Calculations on rhombohedral GaInO4Zn (space group R3m) with revPBE (remark: doubtful: it includes the strain energy of another functional's geometry) yield a ΔH_f of -1.51 eV atom⁻¹.

With PW91, we obtain for cubic SeV (space group Fm-3m) (started as R-3m) (remark: not the ground state; doubtful: it includes the strain energy of another functional's geometry) a ΔH_f of -0.29 eV atom⁻¹.

Calculations on monoclinic GeSi11 (space group Cm) with DFT-PBEsol (remark: doubtful: it includes the strain energy of another functional's geometry) yield a ΔH_f of 0.01 eV atom⁻¹.

Calculations on MnFe3 (space group P4/mmm) with DFT (r2SCAN) (remark: doubtful: the cell isn't fully relaxed) yield a ΔH_f of 0.19 eV atom⁻¹.

Calculations on orthorhombic C2MoTa (space group Imm2) with DFT-PBEsol yield a ΔH_f of -0.24 eV atom⁻¹.

Calculations on LiCaHfNbO6 (space group F-43m) with DFT-PBEsol yield a ΔH_f of -2.92 eV atom⁻¹.

Calculations on hexagonal Fe3Se3Tl (space group P63/m) (spins ferromagnetic) with DFT-PBE yield a ΔH_f of -0.28 eV atom⁻¹.

Calculations on monoclinic Au2CuInSn4 (space group P2/m) with optB86b-vdW (remark: doubtful: it includes the strain energy of another functional's geometry) yield a ΔH_f of -0.07 eV atom⁻¹.

Calculations on m-HfO2 with PW91 (remark: doubtful: it includes the strain energy of another functional's geometry) yield a ΔH_f of -3.54 eV atom⁻¹. In the lab, HfO2 (P21/c) shows a formation enthalpy of -1144.7 kJ/mol (monoclinic, 298 K).

Calculations on monoclinic Ni3RuSi4 (space group Pm) with DFT-PBEsol yield a ΔH_f of -0.62 eV atom⁻¹.

Calculations on W2CoC2 (space group P4/mbm) with DFT-PBE yield a ΔH_f of 0.54 eV atom⁻¹.

Calculations on orthorhombic Ge9Sn (space group Imm2) with AM05 (remark: doubtful: it includes the strain energy of another functional's geometry) yield a ΔH_f of 0.03 eV atom⁻¹.